Simulation summary

monoclinic La₃PtCu intermetallic (No. 12) by r²SCAN => cell volume per atom 29 Å3/atom
orthorhombic Sc₃Zr₂Cu₃ intermetallic (No. 71) by r²SCAN => cell volume per atom 19 Å3/atom
monoclinic Pb₂ZrTiO₆ (lead zirconium titanium oxide) (No. 9) by r²SCAN => cell volume per atom 14 Å3/atom
monoclinic Ti₄Nb₄Mo₃ intermetallic (No. 12) by r²SCAN => cell volume per atom 17 Å3/atom
MgHfZr (I4mm) by r²SCAN => cell volume per atom 23 Å3/atom
trigonal BaSr₃Cu₄ intermetallic (No. 156) by r2SCAN+rVV10 => cell volume per atom 32 Å3/atom
Bi2ZnS4 (C2/m) by r²SCAN => cell volume per atom 24 Å3/atom
Ca2Pd3Al5 (Ibam) by r²SCAN => cell volume per atom 19 Å3/atom